Simulation summary

Mn3(BO3)2 (space group C2/m) by r2SCAN+U => net magnetic moment 0.00 μB/atom
Hg3ReO6 (space group P-1) by r2SCAN+rVV10 => net magnetic moment 0.00 μB/atom
K<sub>2</sub>Co(HPO<sub>3</sub>)<sub>2</sub>·2H<sub>2</sub>O (space group C2/m) by r2SCAN meta-GGA => net magnetic moment 0.00 μB/atom
Rb<sub>2</sub>AuSb (space group Cmcm) by r2SCAN+rVV10 => net magnetic moment 0.00 μB/atom
kappa-phase Hf<sub>9</sub>Mo<sub>4</sub>Ni by r2SCAN meta-GGA => net magnetic moment 0.00 μB/atom
CsLuO<sub>2</sub> (space group I-42d) by r2SCAN+rVV10 => net magnetic moment 0.00 μB/atom
Rb<sub>2</sub>CuCl<sub>4</sub> (space group P2<sub>1</sub>/c) by r2SCAN+rVV10 => net magnetic moment 0.14 μB/atom
CsK<sub>2</sub>Au<sub>3</sub>Sb<sub>2</sub> (space group R-3m) by r2SCAN+rVV10 => net magnetic moment 0.00 μB/atom